Calculated properties

Formula, Space group, Case, Theory, Surface energy per unit area [J m⁻²], lab value
PtICl(21-31) surface, #166, -, r2SCAN+rVV10, 0.16, -
Y3MgN, Pm-3m, (210) surface, DFT-r2SCAN, 1.30, -
MnErSi(001) surface, #62, -, DFT-r2SCAN, 1.66, -
Al5Se8, F-43m, (100) surface, r2SCAN+rVV10, 0.24, -
Ag13Mg14(111) surface, #221, -, DFT-r2SCAN, 1.11, -
MoRu2, Cmcm, (010) surface, DFT-r2SCAN, 2.61, -
InZr3S(001) surface, #63, -, r2SCAN+rVV10, 1.73, -
zinc blende gallium arsenide(110) surface, -, -, DFT-r2SCAN, 0.72, "surface energy 0.86 J/m² (zinc-blende, (110) face)"